Crystal & Symmetry & Case & Functional & Remark & Result \\
\hline
InGa$_{2}$ & I4/mmm & - & HSE06 hybrid DFT & doubtful: it relaxed to a cell whose proportions differ from the given one's by over 8% & elastic constant C$_{44}$ 7.39 GPa \\
Pb$_{2}$FeH$_{6}$ & Fm$\bar{3}$m & - & DFT (PBEsol) & - & elastic constant C$_{44}$ 4.78 GPa; median optical excitation energy 4.253 eV; Voigt-Reuss-Hill Poisson ratio ν$_{VRH}$ 0.407; polycrystalline P-wave velocity 2.995 km/s; aggregate shear-wave velocity V$_{S}$ 1.188 km/s; Debye characteristic temperature from elastic data 181.9 K \\
W3Se4 & P63/m & on the lattice of Nb3Se4 & PET-OMat-S (machine-learned potential) & - & elastic constant C$_{44}$ 30.59 GPa; Voigt-Reuss-Hill Poisson ratio ν$_{VRH}$ 0.240; polycrystalline P-wave velocity 3.161 km/s; aggregate shear-wave velocity V$_{S}$ 1.848 km/s; Debye characteristic temperature from elastic data 216.6 K \\
MgCo4Zn3 & P4/mmm & - & DFT (PBEsol) & doubtful: the cell is unstable against strain in DFT & elastic constant C$_{44}$ 94.44 GPa; Voigt-Reuss-Hill Poisson ratio ν$_{VRH}$ 0.352 \\